First-principles data

compound & symmetry & system & method & remark & result \\
\hline
CHCHC(C)O* on Ru(10-15) & - & - & rev-vdW-DF2 & - & d$_{min}$(C–Ru), adsorbate C to surface Ru 2.00 Å; d$_{min}$(O–Ru), adsorbate O to surface Ru 1.99 Å; d$_{min}$(H–Ru), adsorbate H to surface Ru 2.00 Å; d$_{max}$(C-C) within the adsorbate 1.47 Å; d_C–O of the adsorbed species 1.33 Å; largest C-H bond length inside the adsorbate 1.15 Å \\
zirconium(IV) oxide & Pca2$_{1}$, No. 29 & cadmium-for-zirconium substitution (Cd$_{Zr}$), with the pure elements as reservoirs & r2SCAN with HSE06 band edges & not checked against measurements & defect formation enthalpy with the Fermi energy at midgap 7.70 eV; equilibrium charge state for a mid-gap Fermi level -2 e \\
gaseous BH3(OMe2) & - & name: (dimethyl ether)trihydridoboron & ωB97X-D3(BJ) & - & ZPE correction 3.089 eV \\
fluorinated monoclinic HfO2(-111), with 18.3 F per nm² & - & surface Hf atom (bonded to 3 O and 4 F, and to S of the adsorbate; 2.1 Å below the adsorbate-free surface's top heavy atom) beside intact adsorbed EtSH, coverage 0.76 per nm² & r2SCAN on r2SCAN+rVV10 geometries & the surface is metastable, as it has a lower form; a bond of the surface opens & Bader effective charge of hafnium in the ground state 2.68 e; final-state partial charge on Hf from Bader analysis, including the charge of the core hole 2.79 e \\
bixbyite diindium trioxide & - & silicon–oxygen complex (Si$_{In}$–O$_{i}$), charge -1, on the In site with 6 O at 2.13 to 2.23 Å, atom: O with 1 Si at 1.63 Å and 3 In at 2.15 to 2.37 Å, part of the defect & r2SCAN & - & ground-state partial charge on oxygen from Bader analysis -1.47 e; shift in the QTAIM atomic charge of O from its value in the defect-free crystal -0.18 e \\
gas-phase reaction HfCl4(C2H4) → HfCl4 + C2H4 & - & - & PBE0-D3(BJ) & - & initial-state Hf-C bond length for the ligand that is lost 3.095 Å; Wiberg-Mayer bond order to the leaving group (total) 0.17; sum of Bader atomic charges over the leaving ligand in the reactant 0.04 e; vertical electronic dissociation energy (unrelaxed fragments) 46 kJ mol⁻¹ \\
amorphous W65C35 & - & melt-quenched & r2SCAN on PBEsol geometries & some light atoms bonded to each other; a learned potential made the glass & approximate relative weight of W states in the projected DOS at E$_{F}$ 94 %; approximate relative weight of C states in the projected DOS at E$_{F}$ 6 % \\
surface reaction C$_{2}$H$_{5}$_ads → C$_{2}$H$_{4}$_ads + H_ads on single-crystal Rh(111) & - & - & rev-vdW-DF2 & - & d$_{TS}$(C-H), breaking bond 1.33 Å; transition-state imaginary-mode wavenumber with immobile slab atoms, sign dropped 330 1/cm; total net Bader charge of the adsorbed species in the TS geometry 0.01 e; ZPE correction to the forward barrier -0.11 eV \\
titanium trialuminide & I4/mmm, No. 139 & D022 structure & RPBE on rescaled r2SCAN geometries & not checked against measurements & area-normalised bulk conductance in the ballistic limit ([110] direction, 300 K) 0.479 ×10¹⁵ S/m² \\
SiCl$_{2}$I* → SiCl$_{2}$* + I* on the Si/Ti-terminated C54-TiSi$_{2}$(131) surface (lattice parameters a < b < c) & - & - & harmonic transition-state theory on r2SCAN+rVV10//rev-vdW-DF2 & the same calculation in rev-vdW-DF2 missed its lab check on barriers & log10 of the forward rate constant in s⁻¹ at 200 °C 6.4; log10 of the forward rate constant in s⁻¹ at 300 °C 7.5; log10 of the forward rate constant in s⁻¹ at 400 °C 8.2; lg(k$_{rev}$/s⁻¹) at 300 °C, site-normalised, unit coverages -2.5 \\
2L-HfSe$_{2}$ (antiparallel, AbC AcB → AbC BaC sliding) & - & at -2% biaxial strain, sites lettered from the bottom, anions in capitals & LDA & not checked against measurements; rough, as the gap is nearly or fully closed; the LDA lacks long-range dispersion & interlayer binding energy E$_{b}$ 12.63 meV/Å² \\
gas-phase reaction Zr(N(CH3)2)4 + cyclo[NHSiH2NHSiH2] → Zr(cyclo[NSiH2NHSiH2])(N(CH3)2)3 + HN(CH3)2 & - & second reactant: a molecular model of a silazane ring of two Si; surface modeled: silicon nitride & ωB97X-D3(BJ) & a structure keeps a stray imaginary mode & entropy change from separated reactants to the transition state on the singlet potential energy surface at 298 K and 1 bar -198.1 J/(mol K); ZPVE term in the enthalpy barrier for the singlet channel with respect to infinitely separated reactants -0.3 kJ mol⁻¹ \\
clean (111) facet of Cu & - & reaction [C2H5O]* + RuCp2 → C5H5* + [C2H5O]Ru(C5H5) (RuCp2 = bis(cyclopentadienyl)ruthenium) at a full inhibitor layer of ethanol (bound by EtOH → C2H5O* + ½ H2; 4.7 per nm²), less one molecule per cell,, 1.48 nm² cell, gas at 10 Pa & transition-state theory on r2SCAN+rVV10 & not checked against measurements; a lower path may exist; an inhibitor lifts off the surface, over an unknown barrier; from a constrained structure, not a true saddle; the true top may be higher; with estimated vibrations & log₁₀ of the Arrhenius prefactor for the surface reaction starting from the adsorbed state, in s⁻¹, at 250 °C 12.7; base-10 logarithm of the unimolecular rate constant from the adsorbed state in s⁻¹ at 250 °C -14.2 \\
elemental silicon & - & iron substitutional (Fe$_{Si}$), charge 0, spin 2, about Cs symmetry, nucleus: Si with 4 Si at 2.34 to 2.36 Å, 3.87 Å from the atom with the most spin, mean of 2 alike & HSE06 & - & integrated spin magnetization in the atom's Voronoi volume 0.025 electrons; s contribution to the site's PAW-sphere spin magnetisation 0.002 electrons; atomic p spin population ρ$_{p}$ (PAW sphere) 0.006 electrons; N$_{d}$↑ − N$_{d}$↓ in the atom's PAW sphere 0.002 electrons \\
a-Ga-Zn-O (cation ratio Ga:Zn = 1:2) & - & O atom (bonded to 4 Zn; 3.31 Å from the defect) at an O vacancy holding two H (charge +2; as one H on metal and a hydroxyl; the missing O was bonded to 2 Ga and 1 Zn; nearest metals Ga at 1.8 Å, Ga at 1.9 Å, Zn at 2.3 Å, Zn at 2.7 Å and Zn at 3.6 Å) & r2SCAN & such values missed their lab check; a learned potential made the glass & ¹⁷O quadrupole coupling constant (C_Q) 3.70 MHz; electric field gradient asymmetry parameter 0.23 \\
Al at the Σ3 (111)[1-10] symmetric tilt grain boundary in fcc Ir & - & one solute atom per 0.77 nm² & PBEsol & only its sign in r2SCAN was checked against measurements & ΔW$_{sep}$ per solute atom (Rice-Wang), solute at the most stable site of either fracture surface, negative for embrittlement -0.12 eV \\
initially bare Si0.5Ge0.5(100), with buckled dimers (p(2×2)), after adsorbing 6.5 HCl per nm² & - & 1.23 nm² cell & r2SCAN+rVV10 & a rebuilt layer, which a real surface needn't reach; from a provisional projection; one random arrangement of the alloy & pre-modification ⟨ICOHP(Si–Ge)⟩ over unbroken backbonds of outward-displaced surface Si coordinated by 3 added Cl -5.12 eV; avg. intact Si-Ge back-bond ICOHP (after modification, lifted surface Si bonded to 3 added Cl) -5.66 eV \\
zinc monoxide & - & ruthenium-for-zinc substitution (Ru$_{Zn}$), charge +3, spin 1/2, about Cs symmetry, nucleus: Zn with 4 O at 1.96 to 2.08 Å, 3.42 Å from the atom with the most spin & DD-PBE0 on HSE06 geometries & - & ⁶⁷Zn electric quadrupole coupling e²qQ/h 14.7 MHz; integrated spin magnetization in the atom's Voronoi volume 0.006 electrons \\
SiF$_{2}$I$_{2}$ on Co/Si-terminated CoSi(100) & - & - & optB88-vdW//rev-vdW-DF2 & the same calculation in rev-vdW-DF2 missed its lab check on binding energies & harmonic Gibbs free energy of adsorption at 10 Pa and 200 °C 0.04 eV; harmonic Gibbs free energy of adsorption at 10 Pa and 300 °C 0.30 eV; harmonic Gibbs free energy of adsorption at 10 Pa and 400 °C 0.56 eV \\
α-quartz SiO2 & P3221 & Zr on Si's site next to a vacancy of O, charge -1, spin 1/2, about C1 symmetry, nucleus: Zr with 3 O at 1.98 to 2.01 Å, part of the defect and with the most spin & r2SCAN on HSE06 geometries & - & integrated spin magnetization in the atom's Voronoi volume 0.619 electrons \\
Ta$_{2}$CrB$_{2}$ & P4/mbm, No. 127 & r2SCAN structure & HSE06 + Boltzmann transport with a constant relaxation time & the same calculation in r2SCAN missed its lab check on Hall coefficients for a constant mean free path; a component's sign depends on the scattering that is assumed & low-field ordinary Hall constant at 295 K for a field applied along the a direction (positive if hole-like) -21.8 ×10⁻¹⁰ m³/C; ordinary Hall resistivity per unit field ρ$_{H}$/B at 295 K for weak B along c (negative for electron-like conduction) -23.6 ×10⁻¹⁰ m³/C; direction-averaged ordinary low-field Hall coefficient R$_{H}$ at 295 K (negative for electrons) -22.4 ×10⁻¹⁰ m³/C \\
monoclinic (P21/c) HfO2 with Al on 12.5% of the cation sites and compensating vacancies on 3.12% of the O sites, with the dopants filling adjacent cation planes in turn, normal to the polar phase's a axis & - & stress-free, Hf28Al4O62 cell & r2SCAN & not checked against measurements & E − E_Pca2_1 -69.5 meV per formula unit \\
InGaZnO4 & P2/m & Ir on Ga's site, Ga and Zn ordered in rows, charge +3, spin 1/2, about Cs symmetry, nucleus: Zn with 4 O at 1.92 to 2.22 Å, 3.46 Å from the atom with the most spin, mean of 2 alike & r2SCAN on HSE06 geometries & the isotropic part lacks core polarization & a$_{iso}$(⁶⁷Zn) -1.31 MHz; b(⁶⁷Zn) (hyperfine convention A∥ = a + 2b) 0.09 MHz \\
Pt(111) without adsorbates & - & one impact of a neutral 4 eV Xe atom, incident at 45° from the normal, on a line that passes 1.34 Å from Pt at the top and 1.03 Å from Pt at the top, slab at 0 K, depths below the host's highest atom, negative above it & r2SCAN molecular dynamics & one trajectory, not a mean & potential energy change ΔV at 436.1 fs along the trajectory 0.68 eV; potential energy change ΔV at 478.1 fs along the trajectory 0.89 eV \\
wurtzite AlN with Mg on 2.08% of the cation sites and O on 2.08% of the anion sites & - & stress-free, one quasi-random Al47MgN47O cell & HSE06 & - & piezoelectrically stiffened longitudinal sound velocity along the c axis 11.07 km/s \\
[Zn(C$_{2}$H$_{8}$N$_{2}$)(H$_{2}$O)$_{4}$]²⁺ in aqueous solution & - & octahedral, singlet, ligand bound by 2 amine N; ligand, in any protonation state: ethylenediamine & B3LYP-D4/C-PCM with no outer waters & - & Zn–N_amine bond distance 2.126 Å; shortest Zn–O(water) distance 2.161 Å; largest Zn–O$_{w}$ bond distance 2.194 Å \\
bare W(110) & - & surface W atom (bonded to 10 W, and to N and C of the adsorbate; 0.1 Å above the adsorbate-free surface's top heavy atom; one of 2 alike) beside intact adsorbed 1,3-dimethylimidazol-2-ylidene, coverage 0.88 per nm² & r2SCAN+rVV10 & - & smallest bonded W–W distance 2.73 Å; maximum W–W bond length 3.22 Å; d(W–N_ads) 2.10 Å; d(W–C_ads) 2.44 Å \\
In-doped α-PbO$_{2}$-type TiO$_{2}$ (2 In_Ti + 1 V_O per 12 f.u.) & - & lowest arrangement found, stress-free & r2SCAN+rVV10 & this method missed its lab check; the rutile cell can't hold a distortion that may lower it; these methods wrongly put other TiO2 phases below rutile; the α-PbO2-type cell's phonons weren't tested & E − E$_{rutile}$ -30.1 meV per formula unit \\
MoOCl$_{4}$ + HCOOH → MoO(HCOO)Cl$_{3}$ + HCl (gas-phase protonolysis) & - & - & ωB97M-V//ωB97X-D3(BJ) & this method missed its lab check on transition metals' reaction enthalpies & 298 K reaction enthalpy -3.5 kJ mol⁻¹; Δ$_{r}$G(100 °C, 1 bar) 4.5 kJ mol⁻¹; Δ$_{r}$G(200 °C, 1 bar) 6.5 kJ mol⁻¹; Δ$_{r}$G(300 °C, 1 bar) 8.4 kJ mol⁻¹; Δ$_{r}$G(400 °C, 1 bar) 10.1 kJ mol⁻¹ \\
second transition state in the aqueous cleavage of the Si-N bond of SiF3-NHSiH3 (a cluster model of silicon nitride) by HF with HCl & - & 3 further explicit waters, etchant at 1 mol/L, its parts already together, associative path; at this point: H transfer & ωB97M-V/SMD//B3LYP-D4 & - & Si-N Wiberg bond order (bond to the leaving group) 0.64; intrinsic atomic orbital partial charge on the central silicon atom 2.03 e; partial charge on the leaving nitrogen from intrinsic atomic orbital analysis -1.09 e \\
isolated neutral Sc–Sb atom pair & - & lowest electronic state found, classical scattering by the repulsive part of the potential, by centre-of-mass energy & scalar-relativistic MP2 & not checked against measurements & σ$_{MT}$(E = 100 eV) 4.76 Å²; σ$_{MT}$(E = 300 eV) 2.84 Å²; σ$_{MT}$(E = 1000 eV) 1.45 Å²; σ$_{MT}$(E = 3000 eV) 0.730 Å² \\
Zr-site vacancy in a freestanding monolayer of the 1T polytype of ZrS$_{2}$ & - & - & r2SCAN+rVV10+SOC & such values missed their lab check & (+2/0) level relative to the valence band maximum 0.07 eV; (+2/0) level's depth below the conduction band minimum 1.43 eV; vacuum-referenced (+2/0) charge transition level -6.69 eV; (0/-2) level relative to the valence band maximum 1.21 eV; (0/-2) level's depth below the conduction band minimum 0.29 eV; vacuum-referenced (0/-2) charge transition level -5.55 eV \\